{"compound": "WNi4", "space_group": "I4/m", "system": "+2% uniaxial strain along [100]", "method": "OFR2", "DOS within ~0.2 eV of EF [states/eV per atom]": 0.902, "elastic strain energy [meV/atom]": 2.472, "longitudinal stress in uniaxial tension (+) or compression (−) [GPa]": 3.937}
{"compound": "PdAuIn4", "space_group": "P4/mmm", "method": "DFT-r2SCAN", "ρ0 × λ (∥ c) [10⁻¹⁶ Ω m²]": 11.20}